Stillinger-Weber (force field) run on Mo1 S1 Se3 Te2 W2, isolated sheet finished: mixing energy relative to isostructural W2MoS3Se3 and W2MoTe3Se3 sheets = 5.568 meV/atom
Stillinger-Weber (force field) run on Mo1 S2 Se3 Te1 W2, isolated sheet finished: mixing energy relative to isostructural W2MoS3Se3 and W2MoTe3Se3 sheets = -13.41 meV/atom